Computed values

Cu2MgSiTe4 (I-42m, #121) | Boltzmann equation in r2SCAN | wave-like tunneling fraction of the lattice thermal conductivity at 300 K from the Boltzmann transport equation with r2SCAN: 1.11 % | ratio of κ$_{L}$ in the most conductive direction to that in the least conductive at 300 K (Boltzmann transport, r²SCAN): 1.27 | minimum principal component of κ$_{ph}$(300 K) from the BTE at the r²SCAN level: 5.23 W/m·K | r2SCAN average phonon linewidth-to-frequency ratio at 300 K: 1.2 % | κ$_{l}$,avg (300 K, phonon BTE, r2SCAN): 6.15 W/m·K